DFT results

Formula & Symmetry & Functional & Theoretical minimum direct band gap (G0W0+SOC) [eV] & Theoretical energy difference between the lowest direct and fundamental quasiparticle gaps (G₀W₀ including spin–orbit coupling) [eV] \\
\hline
ordered CdTe0.5Se0.5 & #122 & G0W0 from r2SCAN (with r2SCAN's spin-orbit coupling added) & 1.48 & 0.00 \\